{"compound": "AgCuAu2Sn2", "space_group": "Immm", "system": "(100) surface, 6.1 Å film", "method": "PW91", "work function [eV]": 4.17}
{"compound": "PbSn4", "space_group": "I-4m2", "system": "(100) surface, 7.0 Å film", "method": "PBE", "work function [eV]": 4.03}
{"compound": "Sn2Hf", "system": "film with its surfaces parallel to the (0001) planes, ~13 Å thick, outermost Sn replaced by Si", "method": "PBEsol", "work function [eV]": 3.66}
{"compound": "C49 ZrSi2", "system": "(001) face, 9.1 Å thick film", "method": "r2SCAN", "work function [eV]": 4.42, "experiment": "ZrSi2 (Cmcm): work function 3.8 eV (298 K)"}
{"compound": "trigonal YBr", "space_group": "#164", "system": "2D sheet, layer count 2", "method": "vdW-DF", "work function [eV]": 4.44}
{"compound": "FeB", "space_group": "Pnma", "system": "(001) surface, 7.9 Å film", "method": "PBE", "work function [eV]": 4.75, "experiment": "FeB (Pnma): work function 3.6 eV"}
{"compound": "Ag", "space_group": "Fm-3m", "system": "(110) surface, 7.2 Å film", "method": "PBE", "work function [eV]": 4.15, "experiment": "work function 4.5 eV (single crystal, (110) face)"}
{"compound": "rock-salt TiN", "system": "(001) face, 4.2 Å thick film", "method": "PBE", "work function [eV]": 2.69, "experiment": "TiN (Fm-3m): work function 4.6 eV"}
{"compound": "FeB-type TiSi", "space_group": "#62", "system": "(100) face, 9.8 Å thick film", "method": "r2SCAN", "work function [eV]": 2.92}
{"compound": "rock-salt NbC", "space_group": "#225", "system": "(001) face, 13.3 Å thick film", "method": "LDA", "work function [eV]": 4.03, "experiment": "NbC (Fm-3m): work function 3.8 eV"}
{"compound": "SnTiSeS3", "system": "2D sheet", "method": "HSE06", "remark": "doubtful: the step to a band edge, which was taken from another method's bands, may not hold here", "work function [eV]": 6.13}
{"compound": "orthorhombic TiZrN", "space_group": "#31", "system": "(100) face, 7.9 Å thick film", "method": "LDA", "work function [eV]": 3.29}
{"compound": "monoclinic PdTa2S6", "space_group": "#12", "system": "2D sheet, layer count 2", "method": "rev-vdW-DF2", "work function [eV]": 5.55}
{"compound": "CoNiB2", "space_group": "Pmc21", "system": "(010) surface, 7.8 Å film", "method": "LDA", "work function [eV]": 5.25}
{"compound": "CrCo2Al", "space_group": "Fm-3m", "system": "(110) surface, 4.0 Å film", "method": "WC", "work function [eV]": 4.75}
{"compound": "In", "space_group": "I4/mmm", "system": "(001) surface, 13.6 Å film", "method": "PBE+D3(BJ)+SOC", "work function [eV]": 4.03, "experiment": "In (tetragonal, In type, I4/mmm): work function 4.08 eV"}